compound; symmetry; case; method; remark; result
MoVS2Se2; P-6m2; neutral Se-on-S antisite, 24-atom cell, from the pure elements; rVV10; -; defect formation energy 0.47 eV
Rh2BaSi2(010); P2_1/c; film 10.0 angstroms in thickness; r2SCAN; -; computed electronic band gap 0.00 eV
CuAuPtTi; I-4m2; -; HSE06; -; Fermi-surface average of vF 2.750 10⁵ m/s
Cu2AuPd5; I4/mmm; neutral nitrogen interstitial defect, 32-atom supercell; r2SCAN; -; density of states within about 0.4 eV of the Fermi energy 0.769 states/eV per atom
ZnFeTa4; P4/mcc; neutral vacancy on the iron sublattice, 24-atom supercell; HSE06; -; density of states within about 0.4 eV of the Fermi energy 0.747 states/eV per atom
Sn2TiS2Se4; C2/m; freestanding sheet, 2 layers thick; rVV10; -; work function 5.96 eV
BeLiAs; P6_3mc; neutral beryllium-on-lithium antisite, 72-atom supercell; TASK; -; "computed widest DOS gap near the Fermi level EF 0.642 eV; computed HOMO-LUMO energy gap ΔEHL 0.642 eV"
Ga2In4P3Sb3; P1; aluminum incorporated on the indium sublattice (site 2 of 2), 1 out of 8; MACE-MPA-0+D3(BJ) (machine-learned potential); -; substitution energy E_sub -0.31 eV
SrB2C2; -; thin film exposing the (100) face, t_film ≈ 8 Å, surface ∥ parent {110}_tet, Ga replacing the outermost B; PBEsol; -; "mean distance to the closest neighbouring atom 1.803 Å; thickness d from the bottommost to the topmost atom 7.648 Å; separation between a replacement atom and the closest atom in the rest of the thin film 1.880 Å"
ZrHf3Sc4N8; R-3m; neutral vacancy on the hafnium sublattice, 32-atom supercell; r2SCAN; -; "mean outward displacement of first-shell atoms from the defect site 0.128 Å; maximum change in position of a host atom 0.131 Å"
La5As4Bi(110); I4/mmm; film 6.2 angstroms in thickness; r2SCAN; -; γ_surf 0.56 J/m2
PdV; P4/mmm; -; PBEsol; -; "density of states within about 0.2 eV of the Fermi energy 0.922 states/eV per atom; Fermi-surface average of vF 3.866 10⁵ m/s; G_Hill 107.9 GPa; polycrystalline Young's modulus (Hill) 278.6 GPa; elastic stiffness constant C11 440.7 GPa; elastic stiffness constant C12 71.37 GPa"
Pb6STe2Se3; C2/m; -; LDA; doubtful; electron effective mass 0.12 m0
BiMnS2Br; C2/m; -; HISS; not the ground state; computed electronic band gap 2.66 eV
Pt3RhCa2; R-3m; gold incorporated on the platinum sublattice, 1 out of 12; PBEsol; -; substitution energy E_sub 0.61 eV
Sc3GeN2; P63/mmc; neutral N interstitial, 36-atom cell; LDA; -; density of states within about 0.4 eV of the Fermi energy 0.215 states/eV per atom